With r2SCAN+U, we obtain for MnPbNaO4 [Imma, orthorhombic] a computed Eg (direct) of 0.95 eV and a computed Eg (with SOC) of 0.85 eV. With HSE06 hybrid DFT, we obtain for PuOCl4 [I4/m, tetragonal] a computed Eg (direct) of 1.77 eV. Calculations on Na2CuMgF6 [P21/c] with r2SCAN meta-GGA yield a computed Eg (direct) of 1.06 eV. With HSE06 hybrid DFT, we obtain for MoTlCl5 [P-1, triclinic] a computed Eg (direct) of 1.52 eV. With HSE06 hybrid DFT, we obtain for CdAgYF6 [P4_2nm, tetragonal] a computed Eg (direct) of 4.29 eV and a computed Eg (with SOC) of 4.08 eV. With HSE06 hybrid DFT, we obtain for FeLi7O5F [P1, triclinic] a computed Eg (direct) of 2.28 eV. Calculations on Ti4Ni3SrO12 [Im-3, cubic] with HSE06 hybrid DFT yield a computed Eg (direct) of 3.06 eV. With HSE06 hybrid DFT, we obtain for C3H16N2O8P2 [C2/c, monoclinic] a computed Eg (direct) of 7.75 eV and a computed Eg (with SOC) of 7.69 eV.